{"compound": "ordered CsBa₀.₅Sr₀.₅F₃", "space_group": "Fm3̄m, cubic", "method": "PBEsol", "conduction-band effective mass [mₑ]": 0.47}